First-principles data

compound, symmetry, case, functional, result
graftonite-type ferrous phosphate, -, -, r2SCAN+U, largest atomic magnetic moment 3.40 μB; saturation magnetization 0.00 T; min(E_non-FM) − EFM -6 meV per magnetic atom
monoclinic Ba2Y2O5, "C2/m, monoclinic", -, "Meep, on r2SCAN with the gap of HSE06", extinction ratio of the wire grid at 193 nm 11.6 dB; WGP transmittance at 193 nm 45 %
CsIn2Sb2, P-3m1, (20-21) surface, r2SCAN+rVV10, surface formation energy 0.35 J m-2
monoclinic Cd3Zn5Br16, "C2, monoclinic", -, HSE06, calculated bandgap energy 4.09 eV